Calculated properties

* Cu6AuSn (P-6m2): mBEEF near-Fermi-level density of states (DOS, window half-width ≈ 0.4 eV) 0.297 states/eV per atom
* HRhS2 (Pmn21), sheet, 3 ML: rVV10 E_vac − E_CBM 5.10 eV
* CoNi3Cu3 (R3m): SevenNet-0 (machine-learned potential) C44 38.18 GPa, Hill-averaged Poisson ratio 0.369, longitudinal acoustic velocity (polycrystalline average) 5.263 km s⁻¹, transverse sound velocity vt of the polycrystalline aggregate 2.399 km s⁻¹, Debye temperature from elastic constants 359.9 K
* Ba2Mg4InGa3 (P-4m2), Cd on the Mg site (site 2 of 3), site fraction 1/16: DFT-LDA near-Fermi-level density of states (DOS, window half-width ≈ 0.4 eV) 0.627 states/eV per atom
* In7GaP6Sb2 (Cm), neutral vacancy on the P sublattice (site 4 of 4), relative to the pure elements, supercell of 32 atoms: r2SCAN meta-GGA formation energy 2.68 eV
* HfZrO4 (I41md), Ta on the Hf site, site fraction 1/4: optB88-vdW total spin magnetic moment of the cell 0.971 μ_B, largest local spin magnetic moment μ_spin 0.634 μ_B
* Ir2Rh (I4/mmm), (100) slab, film thickness 6.7 Å: r2SCAN meta-GGA mean NN distance 2.594 Å, film thickness (nucleus to nucleus) 5.162 Å, closest atom–atom distance 2.578 Å
* InAl3P2As2 (R3m), (11-20) surface, 6.0 Å film: HSE06 hybrid DFT E_vac − E_CBM 4.75 eV
* IrZn8, (100) film, ~8 Å thick ({110} of the parent cubic lattice), outermost Zn replaced by Hg: DFT (PBEsol) work function 4.39 eV
* Rh3CoRu4 (P2/m): DFT (PBEsol) formation energy from the elements 0.09 eV atom⁻¹
* Heusler MnCo2Ge, In on the Mn site, site fraction 1/8: DFT (PBEsol) near-Fermi-level density of states (DOS, window half-width ≈ 0.4 eV) 0.427 states/eV per atom, spin polarisation of the electronic states near the Fermi level 53.60 %, total spin magnetic moment of the cell 36.01 μ_B, largest local spin magnetic moment μ_spin 3.045 μ_B
* TiW7 (P-4m2), Zr substituting for Ti, 1 in 4: r2SCAN meta-GGA a 5.077 Å, lattice constant c 5.042 Å, mean dopant-site bond length (CN = 14) 2.973 Å, relative change in volume per atom 0.940 %
* Sc5As3 (P63/mcm), neutral vacancy on the Sc sublattice (15-fold site), 48-atom supercell, Sc-rich conditions: PET-OMAD-S (machine-learned potential) formation energy 2.12 eV
* Ge3Se2Te (P21/m), (010) slab, film thickness 8.1 Å: HISS calculated electronic band gap 1.03 eV
* Sc2Bi2Sb2Te9 (Cm), sheet, 1-layer slab: r²SCAN+D3(BJ) calculated Eg (direct) 1.255 eV
* Ti4Pt5Zn (P4/mmm): DFT (PBEsol) volume 14.8 Å³ per atom
* TaSiC2 (P1): optPBE-vdW calculated electronic band gap 0.00 eV
* Ca3YHf2As6 (C2/m): HSE06 hybrid DFT (remark: doubtful: it includes the strain energy of another functional's geometry) formation energy from the elements -1.33 eV atom⁻¹
* CaCu3O4 (Pm-3n), neutral Ca vacancy, 32-atom cell: r2SCAN meta-GGA average outward breathing displacement of the defect's nearest neighbours 0.043 Å, maximum change in position of a host atom 0.060 Å
* K4Ag2SbBi (Amm2), neutral vacancy on the K sublattice (site 2 of 2), 32-atom host supercell: r²SCAN+rVV10 (remark: doubtful) total spin magnetic moment of the cell 0.499 μ_B, largest local spin magnetic moment μ_spin 0.078 μ_B
* YScAu2Ge2 (P3m1), Ag on the Au site (7-fold site), site fraction 1/8: r2SCAN meta-GGA (remark: doubtful: the average over energy may be far from the value at the Fermi level itself, and can even change the other way) near-Fermi-level density of states (DOS, window half-width ≈ 0.4 eV) 0.374 states/eV per atom
* V7Rh (I4/mmm), (100) surface, 6.3 Å film: DFT (PBEsol) surface energy per unit area 2.96 J/m^2
* Ti5Ge (C2/m): r²SCAN-L near-Fermi-level density of states (DOS, window half-width ≈ 0.4 eV) 1.234 states/eV per atom
* Ba2ScPd4Sb3 (C222), Rb on the Ba site, site fraction 1/6: r2SCAN meta-GGA a 6.575 Å, b-axis length 6.593 Å, lattice constant c 11.16 Å, mean dopant-site bond length (CN = 16) 3.607 Å, relative change in volume per atom -0.057 %
* MgScS2 (R-3m), (11-20) surface, 7.2 Å film: mBEEF near-Fermi-level density of states (DOS, window half-width ≈ 0.2 eV) 0.729 states/eV per atom
* Y6FeTe2 (P-62m), Cl on the Te site, site fraction 1/6: r²SCAN+rVV10 near-Fermi-level density of states (DOS, window half-width ≈ 0.4 eV) 0.852 states/eV per atom, spin polarisation of the electronic states near the Fermi level 3.16 %, total spin magnetic moment of the cell 3.875 μ_B, largest local spin magnetic moment μ_spin 2.608 μ_B
* NpS2 (P4/nmm), (001) slab, film thickness 7.5 Å: PBEsol+SOC work function 4.42 eV
* Hf2ZrFe9 (R-3m), Ti on the Zr site, site fraction 1/4: DFT (PBEsol) (remark: doubtful) near-Fermi-level density of states (DOS, window half-width ≈ 0.4 eV) 1.097 states/eV per atom, spin polarisation of the electronic states near the Fermi level -10.32 %, total spin magnetic moment of the cell 49.81 μ_B, largest local spin magnetic moment μ_spin 1.706 μ_B
* Rb2PdP2 (Cmcm), neutral native P interstitial, 30-atom host supercell: DFT (PBEsol) total spin magnetic moment of the cell 1 μ_B, largest local spin magnetic moment μ_spin 0.193 μ_B
* HfPd3Te7Se (P3m1), Pt on the Pd site (site 3 of 3), site fraction 1/9: rVV10 ΔE_sub -0.22 eV
* Ba2AgCu (P-1), neutral C interstitial, 32-atom cell, from the pure elements: HSE06 hybrid DFT (remark: doubtful: it includes the strain energy of another functional's geometry) formation energy 1.97 eV
* TaTi3C4 (Pm-3m), neutral vacancy on the Ta sublattice, relative to the pure elements, supercell of 32 atoms: PET-MAD-S 1.6 (machine-learned potential) formation energy 8.01 eV